TiTaNbMo₃ (010) (Cmm2), 6.8 Å thick film | LDA | density of states within about 0.2 eV of the Fermi level: 1.188 states/eV per atom
MnNi₃, (111)-oriented film, about 8 Å thick, with palladium in place of the outermost nickel | PBEsol | density of states within about 0.2 eV of the Fermi level: 1.086 states/eV per atom | spin polarisation near the Fermi level: -16.28 % | largest spin moment on one atom: 3.378 μB
gupeiite (Fe₃Si), (110) surface, 5.9 Å thick film | LDA | density of states within about 0.2 eV of the Fermi level: 1.028 states/eV per atom | spin polarisation near the Fermi level: -26.75 % | largest spin moment on one atom: 2.461 μB
TiCu₂, (001)-oriented film, thickness t ≈ 9 Å (ordered-cell indices) | PBEsol | density of states within about 0.2 eV of the Fermi level: 0.712 states/eV per atom
TaC, (110) film, about 8 Å thick | optB88-vdW | density of states within about 0.2 eV of the Fermi level: 0.331 states/eV per atom
MoP (P-6m2), (11-20) surface, 8.0 Å film | PBE | density of states within about 0.2 eV of the Fermi level: 0.928 states/eV per atom
Ti₂CSi (Pmc2₁) | RPBE | density of states within about 0.2 eV of the Fermi level: 0.257 states/eV per atom
MnP, (100)-oriented film, about 10 Å thick, with tellurium in place of the outermost phosphorus | r2SCAN | density of states within about 0.2 eV of the Fermi level: 0.378 states/eV per atom | spin polarisation near the Fermi level: -43.03 % | largest spin moment on one atom: 3.040 μB
AuSb₂ (001) (Pa3̄), 13.6 Å thick film | r2SCAN | density of states within about 0.2 eV of the Fermi level: 0.359 states/eV per atom
YCl (R3̄m) | LDA (VWN) | density of states within about 0.2 eV of the Fermi level: 1.571 states/eV per atom | mean Fermi velocity: 0.866 10⁵ m/s
orthorhombic PtSi (Pnma), (100) surface, 11.2 Å film | PBEsol | density of states within about 0.2 eV of the Fermi level: 0.279 states/eV per atom
rock-salt NbC (001), 17.9 Å thick film | r2SCAN | density of states within about 0.2 eV of the Fermi level: 0.371 states/eV per atom
TiMoSi₂ (100) (Pmn2₁), 3.9 Å thick film | WC | density of states within about 0.2 eV of the Fermi level: 0.829 states/eV per atom
WReS₂Te₂ (Pm), 2D form, 2-layer stack | LDA | density of states within about 0.2 eV of the Fermi level: 0.428 states/eV per atom
TiMo (010) (Cmme), 9.1 Å thick film | PBE | density of states within about 0.2 eV of the Fermi level: 1.418 states/eV per atom
AgO₄I (001) (I4₁/a), 8.8 Å thick film | PBEsol (remark: doubtful) | density of states within about 0.2 eV of the Fermi level: 0.095 states/eV per atom